At the DFT (r2SCAN) level, interstitial fluorine in amorphous indium zinc oxide (In:Zn = 1:2) (site where it relaxes to a fluoride ion in the -1 charge state, F coordinated to two In (2.21, 2.23 Å) and one Zn (2.33 Å), Fermi level at the CBM, referenced to ½F2) (remark: a learned potential made the glass; not checked against measurements; one site in one model) shows a formation energy at charge -1 of -2.99 eV.
At the transition-state theory with Eckart tunneling on PW6B95-D3(BJ)//ωB97X-D3(BJ) level, the gas-phase ligand exchange TaH3Cp2 + SiH3N(CH3)2 → TaH2(N(CH3)2)Cp2 + SiH4 (remark: not checked against measurements) shows a log10(k∞/cm³ molecule⁻¹ s⁻¹) at 100 °C of -32.9, a log10(k∞/cm³ molecule⁻¹ s⁻¹) at 200 °C of -29.4, a log10(k∞/cm³ molecule⁻¹ s⁻¹) at 300 °C of -27.2 and a log10(k∞/cm³ molecule⁻¹ s⁻¹) at 400 °C of -25.5.
According to r2SCAN molecular dynamics, one impact of a neutral 25 eV H atom on clean Si(100)-p(2×2) asymmetric-dimer surface after addition of 10.2 Cl/nm² (incident along the surface normal, aim point 0.1 Å from the topmost Si, trajectory 1.85 Å from Cl (1.0 Å above the top) and 0.10 Å from a top Si, T = 0 K, depth measured down from the topmost host atom (negative above)) (remark: the pseudopotentials make the closest collision's repulsion too low; one trajectory, not a mean) has a ΔE_pot at 0.1 fs of -0.03 eV, a ΔE_pot at 1 fs of 0.04 eV, a ΔE_pot at 2 fs of 0.35 eV, a ΔE_pot at 2.9 fs of 1.07 eV, a ΔE_pot at 3.9 fs of 10.42 eV and a ΔE_pot at 4.6 fs of 23.39 eV.
According to hybrid DFT (HSE06), technetium incorporated on the zirconium sublattice (Tc_Zr) in monoclinic ZrO2 (spin state with total moment 2 μB for defect charge -3 and 1 μB for defect charge -4, metastable form of the defect at charge -3) (remark: one charge is never the lowest (negative U); such values missed their lab check) has a reorganization energy in charge state -3, from the optimized geometry of charge state -4 of 1.51 eV and a reorganization energy in charge state -4, from the optimized geometry of charge state -3 of 0.82 eV.
According to HSE06 (partly with r2SCAN force constants) + T-matrix and Boltzmann transport, gallium incorporated on the zinc sublattice (Ga_Zn) in cubic ZnSe (charge state +1, free-carrier scattering neglected, defect concentration 1 × 10²⁰ cm⁻³) (remark: the same calculation in r2SCAN missed its lab check on dopants that give free carriers; the defect's scattering is probably a little low) has a lattice thermal conductivity (LTC) at T = 200 K of 25.4 W/m·K, a lattice thermal conductivity (LTC) at T = 400 K of 11.9 W/m·K and a lattice thermal conductivity (LTC) at T = 600 K of 7.32 W/m·K.
According to optB86b-vdW, an antiparallel bilayer of CdI2-type ZnBr2 on GaSe in AbbA CbA stacking (stacking listed bottom to top, anions in uppercase, layers strained to a common in-plane lattice constant) (remark: not checked against measurements) has a potential step (top vacuum minus bottom vacuum) of 84.3 mV, an ω_shear (rigid layers) of 13.6 cm^-1 and a wavenumber of the rigid-layer breathing mode of 26.0 cm^-1.
At the ωB97M-V//ωB97X-D3(BJ) level, the gas-phase protolysis Sc(Me-amd)Cp2 + CH3OH → Sc(Me-amd)(CH3O)Cp + CpH (Me-amd: N,N'-dimethylacetamidinate) (remark: this method missed its lab check on transition metals' reaction enthalpies) shows a molar reaction enthalpy ΔrH at T = 298 K of 21.3 kJ mol⁻¹, a Gibbs free energy of the products relative to the reactants at 100 °C and 1 bar of 12.7 kJ mol⁻¹, a Gibbs free energy of the products relative to the reactants at 200 °C and 1 bar of 10.9 kJ mol⁻¹, a Gibbs free energy of the products relative to the reactants at 300 °C and 1 bar of 9.2 kJ mol⁻¹ and a Gibbs free energy of the products relative to the reactants at 400 °C and 1 bar of 7.6 kJ mol⁻¹.
At the harmonic transition-state theory on RPBE//rev-vdW-DF2 level, the reaction SiH3Cl* → SiH3* + Cl* on Co/Si-terminated CoSi(100) precovered with 4.3 PF3 per nm² (1.17 nm² cell) shows a log10 of the site-normalized backward rate constant in s⁻¹ at unit coverages, 300 °C of 3.4 and a log10 of the reactive sticking probability at 300 °C, assuming no blocking by the layer of -14.7.
According to DFT (r2SCAN), a pair made of magnesium incorporated on the boron sublattice and magnesium incorporated on the boron sublattice (Mg_B–Mg_B) in h-BN (space group P63/mmc, No. 194) (expt. lattice, Q = 0) has a Bader atomic charge at a single N site (distance to defect centre: 1.3 Å) of -1.44 e, a Bader atomic charge at a single N site (distance to defect centre: 1.8 Å) of -2.25 e, a Bader atomic charge at a single N site (distance to defect centre: 2.2 Å) of -2.19 e, a Bader atomic charge at a single B site (distance to defect centre: 2.3 Å) of 2.19 e, a Bader atomic charge at a single B site (distance to defect centre: 2.4 Å) of 2.16 e and a Bader atomic charge at a single N site (distance to defect centre: 2.4 Å) of -2.20 e.
At the r2SCAN+rVV10 level, HfN(100) slab, initially bare, with F surface coverage of 2.5 atoms per square nanometre (lateral cell area of 0.81 nm²) shows a number of cleaved back bonds in the supercell of 0.
At the rev-vdW-DF2 level, the band of the symmetric C-H stretch of CH3 bonded to Al (one mode per cell) at the reacting site after the step AlHMe2 → AlMe2* + H* on pristine Mo(110) slab (lateral cell size 1.1 nm²) (remark: such values missed their lab check in r2SCAN+rVV10; the product may have lower forms) shows a harmonic frequency ω of 2923 cm^-1.
At the r2SCAN with a full core hole level, an O atom (neighbours Zn at 1.93 Å (which has 4 O), Zn at 1.96 Å (4 O), Zn at 2.00 Å (4 O), In at 2.15 Å (5 O)) in In-Zn-O in the amorphous phase (In:Zn at. ratio 1:5) (pristine, quenched model 3, 1 eV broadening, energies calibrated against the measured ZnO peak) (remark: such values missed their lab check; a learned potential made the glass) shows a photon energy at which the O K-edge absorption cross section first reaches 0.25 Mb of 532.05 eV, a centroid energy of the O K-edge absorption spectrum between 528 and 548 eV of 538.67 eV, a photon energy of the 1st of 5 absorption maxima at the oxygen K edge of 533.8 eV, a position of the 2nd of 5 oxygen K-edge absorption peaks of 535.7 eV, a photon energy at the 3rd of 5 O K-edge absorption maxima of 537.5 eV and an E_peak (O K-edge XAS, peak 4 of 5) of 541.8 eV.